Si$_2$V, (0001)-oriented film, t ≈ 8 Å, outermost V atoms replaced with Cr by DFT (PBEsol) -> electron work function 4.52 eV
SSeTi, 2D form by DFT (PBEsol) (remark: doubtful) -> electron work function 5.44 eV
Ba$_2$Cu$_3$LuO$_6$(101) in P4/mmm, no. 123, 10.9 Å slab by r2SCAN meta-GGA (remark: doubtful) -> electron work function 3.41 eV
MoN(10-10) in P6$_3$/mmc, no. 194, 12.3 Å slab by r2SCAN meta-GGA -> electron work function 4.80 eV; vs measured: MoN (phase not stated): work function 5.33 eV (capacitor top electrode material)
Pb$_3$SSe$_2$(001) in Immm, no. 71, 6.5 Å slab by r2SCAN meta-GGA -> electron work function 4.56 eV
BBeZr(11-20) in P-6m2, no. 187, 8.5 Å slab by r2SCAN meta-GGA -> electron work function 3.74 eV
AcH$_2$(111) in Fm-3m, no. 225, 10.1 Å slab by DFT (PBEsol) -> electron work function 2.51 eV
Al$_3$Pt$_2$(10-10) in P-3m1, no. 164, 14.6 Å slab by vdW-DF-cx -> electron work function 4.74 eV
NiPdSi$_2$(010) in Pmn2$_1$, no. 31, 16.1 Å slab by r2SCAN meta-GGA -> electron work function 4.86 eV
GeSiW, (110)-oriented film, t ≈ 9 Å, outermost Ge atoms replaced with Pt by DFT (PBE) -> electron work function 4.94 eV
NbW$_3$(010) in Cmmm, no. 65, 6.7 Å slab by DFT (PBE) -> electron work function 4.77 eV
Ni$_2$Sc$_2$Sn(100) in P4/mbm, no. 127, 7.1 Å slab by r2SCAN meta-GGA -> electron work function 3.44 eV
SeTe(100) in C2, no. 5, 11.1 Å slab by DFT (PBEsol) -> electron work function 5.24 eV
orthorhombic GeNi(100), 10.8 Å slab by DFT (PBE) -> electron work function 4.63 eV
HfS$_2$Se$_2$Sn in P2/m, no. 10, 2D form, 2-layer stack by DFT-LDA -> electron work function 6.11 eV
PdNiZn2 in Pmmm, (110) surface, 4.3 Å film by DFT (PBE) -> electron work function 4.50 eV